DFT results

Compound; Space group; Case; Functional; Remark; E_min of H ions to transfer Ed (any surviving defect) [eV]; E_min of He ions to transfer Ed (any surviving defect) [eV]; E_min of B ions to transfer Ed (any surviving defect) [eV]; E_min of F ions to transfer Ed (any surviving defect) [eV]; E_min of Ar ions to transfer Ed (any surviving defect) [eV]; E_min of As ions to transfer Ed (any surviving defect) [eV]
AlAs; F-43m; recoiling Al atom, bonded to 4 As, 144-atom cell at 0 K, kicked along [-1 -0.72 0.65], 11° from pointing at a bonded neighbour, on a line that passes 0.5 Å from the As atom 2.4 Å ahead; r2SCAN molecular dynamics; "not checked against measurements; from the kinematics of one head-on collision with a free atom"; 156; 48.0; 26.4; 22.3; 22.4; 27.7